Simulation summary

With r2SCAN, we obtain for Ni2RhIr2 intermetallic (space group #12) a computed bandgap energy of 0.0 eV.

Calculations on Rb3YCl6 (rubidium yttrium chloride) (space group #15) with HSE06 yield a computed bandgap energy of 6.4 eV.